According to DFT-r2SCAN, Ag5Al2 [P-1] has a mean atoms-in-molecules (AIM) basin volume for Ag of 18.5 Å3 and a mean atoms-in-molecules (AIM) basin volume for Al of 11.8 Å3.

According to DFT-r2SCAN, In3Ni2Sr3 [C2/m] has a mean atoms-in-molecules (AIM) basin volume for Sr of 21.4 Å3, a mean atoms-in-molecules (AIM) basin volume for Ni of 20.7 Å3 and a mean atoms-in-molecules (AIM) basin volume for In of 37.3 Å3.

At the r²SCAN+rVV10 level, zirconium ditelluride [C2/m] shows a mean atoms-in-molecules (AIM) basin volume for Zr of 15.3 Å3 and a mean atoms-in-molecules (AIM) basin volume for Te of 32.4 Å3.

According to r²SCAN+rVV10, AsBaS3 [P21/c] has a mean atoms-in-molecules (AIM) basin volume for Ba of 26.8 Å3, a mean atoms-in-molecules (AIM) basin volume for As of 15.2 Å3 and a mean atoms-in-molecules (AIM) basin volume for S of 31.3 Å3.

According to DFT-r2SCAN, Pd5SnTi6 [Cmmm] has a mean atoms-in-molecules (AIM) basin volume for Ti of 11.2 Å3, a mean atoms-in-molecules (AIM) basin volume for Pd of 20.6 Å3 and a mean atoms-in-molecules (AIM) basin volume for Sn of 22.3 Å3.

According to r²SCAN+rVV10, C5H5AgN2O2 [P21/c] has a mean atoms-in-molecules (AIM) basin volume for Ag of 20.1 Å3, a mean atoms-in-molecules (AIM) basin volume for C of 8.2 Å3, a mean atoms-in-molecules (AIM) basin volume for O of 15.2 Å3, a mean atoms-in-molecules (AIM) basin volume for N of 11.9 Å3 and a mean atoms-in-molecules (AIM) basin volume for H of 5.1 Å3.

At the DFT-r2SCAN level, LaN3Ta [P21/c] shows a mean atoms-in-molecules (AIM) basin volume for La of 18.5 Å3, a mean atoms-in-molecules (AIM) basin volume for Ta of 10.7 Å3 and a mean atoms-in-molecules (AIM) basin volume for N of 13.0 Å3.

According to DFT-r2SCAN, Ga3GdRu [Pm-3m] has a mean atoms-in-molecules (AIM) basin volume for Gd of 16.7 Å3, a mean atoms-in-molecules (AIM) basin volume for Ru of 19.8 Å3 and a mean atoms-in-molecules (AIM) basin volume for Ga of 17.2 Å3.

According to DFT-r2SCAN, lithium oxalate [P21/c] has a mean atoms-in-molecules (AIM) basin volume for Li of 3.2 Å3, a mean atoms-in-molecules (AIM) basin volume for C of 4.3 Å3 and a mean atoms-in-molecules (AIM) basin volume for O of 15.5 Å3.

At the r²SCAN+rVV10 level, B2Se7Tl2 [C2/c] shows a mean atoms-in-molecules (AIM) basin volume for Tl of 31.7 Å3, a mean atoms-in-molecules (AIM) basin volume for B of 6.4 Å3 and a mean atoms-in-molecules (AIM) basin volume for Se of 29.2 Å3.

At the DFT-r2SCAN level, CdPt2Si [Pmmn] shows a mean atoms-in-molecules (AIM) basin volume for Pt of 21.6 Å3, a mean atoms-in-molecules (AIM) basin volume for Cd of 18.2 Å3 and a mean atoms-in-molecules (AIM) basin volume for Si of 8.8 Å3.

At the r²SCAN+rVV10 level, Ba2CuRh [R3m] shows a mean atoms-in-molecules (AIM) basin volume for Ba of 45.2 Å3, a mean atoms-in-molecules (AIM) basin volume for Rh of 28.0 Å3 and a mean atoms-in-molecules (AIM) basin volume for Cu of 19.7 Å3.